First-principles data

Zr2AuGa (space group P4/mmm, tetragonal) by r²SCAN => magnitude of e²qQ/h at the Ga site 33.7 MHz, frequency of the uppermost Ga NQR line 16.9 MHz
CrMn4Co10Ge5 (space group R-3m, rhombohedral) by r²SCAN => average partial charge on chromium by Bader partitioning 0.77 e, average partial charge on manganese by Bader partitioning 0.60 e, average partial charge on cobalt by Bader partitioning -0.27 e, average partial charge on germanium by Bader partitioning -0.09 e
C6H4ClN3 (space group Fdd2, orthorhombic) by r2SCAN+rVV10 => ⟨V_Bader⟩(C) 10.6 Å3, ⟨V_Bader⟩(H) 6.4 Å3, ⟨V_Bader⟩(N) 12.5 Å3, ⟨V_Bader⟩(Cl) 27.8 Å3
Ti2In (space group I4/mmm, tetragonal) by r²SCAN => wavelength of the reflectance dip 390 nm, R_min at the reflectivity dip 45 %
Ca4AlP (space group P2/c) by r²SCAN => elastic stiffness C44 12.6 GPa, elastic stiffness C55 15.4 GPa, elastic stiffness C66 16.8 GPa, elastic stiffness C15 1.3 GPa, elastic stiffness C25 3.6 GPa, elastic stiffness C35 7.1 GPa
Hf3TiZn2 (space group P4mm, tetragonal) by r²SCAN => interband part of Im ε(ω) at a photon energy of 0.5 eV 25, interband part of Im ε(ω) at a photon energy of 0.75 eV 20, interband part of Im ε(ω) at a photon energy of 1 eV 25, interband part of Im ε(ω) at a photon energy of 1.25 eV 24, interband part of Im ε(ω) at a photon energy of 1.5 eV 21, interband part of Im ε(ω) at a photon energy of 2 eV 22
Rh2O3(II)-type chromia by r2SCAN+U => formation energy per atom -2.33 eV per atom [experimental value: Cr2O3 (R-3c): formation enthalpy = -1130 kJ/mol (298 K)]
VNiIr (space group Cm) by r²SCAN => n(V 3d) per atom summed over filled states 3.9, vanadium 3d band centre (filled states only, Fermi level at zero) -2.52 eV, n(Ni 3d) per atom summed over filled states 8.8, nickel 3d band centre (filled states only, Fermi level at zero) -2.25 eV, n(Ir 5d) per atom summed over filled states 7.9, iridium 5d band centre (filled states only, Fermi level at zero) -3.85 eV